r²SCAN+D3(BJ) run on triclinic C₆H₁₆CoN₁₀O₈ [No. 2], biaxially strained by +3.6% in the (001) plane finished: net magnetic moment = 0.1 μB per atom
DFT-r2SCAN run on orthorhombic Mg₂RhIn [No. 63] finished: theoretical band gap = 0.0 eV